compound & symmetry & case & functional & calculated E$_{gap}$ [eV] & experimental value \\
\hline
ZnCuPdSr & #160 & - & r²SCAN+D3(BJ)-ATM & 0.0 & - \\
Sn$_{2}$YIn & #123 & - & HSE06 & 0.0 & - \\
Cu3Sn & Pm-3m & - & HSE06 & 0.0 & Cu3Sn (phase not stated): band gap = 0 eV (a metal, no gap) \\
In$_{2}$S & #63 & under biaxial strain of -4.5% in the (001) plane & optB86b-vdW & 0.0 & - \\
In3Ga3P4Sb2 & P3m1 & +3% shear strain between [11-20] and [1-100] & BLYP+D3 & 0.0 & - \\
Ag$_{3}$Na$_{3}$Sb$_{2}$ & #166 & under uniaxial strain of -1% in the [0001] direction & r²SCAN0 & 1.6 & - \\
AgGeTaO5 & C2/c & - & DSH+SOC & 5.3 & - \\
Zn$_{3}$Mg$_{3}$S$_{5}$Se & #156 & - & PBE0 & 3.6 & - \\
B$_{5}$P$_{2}$AsBi$_{2}$ & #5 & - & WC & 0.8 & - \\
SrPdSb & P63/mmc & - & PBEsol & 0.0 & - \\
ordered Mg$_{0.75}$Cd$_{0.25}$S & #166 & with the lattice vectors of Mg$_{3}$ZnS$_{4}$ & HSE06 & 3.0 & - \\
Cd$_{2}$ZnC$_{3}$N$_{6}$ & #12 & under biaxial strain of +1% in the (010) plane & optPBE-vdW & 2.1 & - \\